Calculated properties

At the LDA level, a Cd-for-Bi substitution (CdBi) in Bi3Ca5 (P6_3/mcm, No. 193) (1 in 12) shows a density of states within about 0.4 eV of the Fermi level of 0.387 states/eV per atom. At the HSE06 level, a neutral Ga-on-In antisite defect (GaIn) (2-fold site) in Ga6In2N7Sb (Pm, No. 6) (32-atom cell) shows a density of states within about 0.4 eV of the Fermi level of 0.085 states/eV per atom.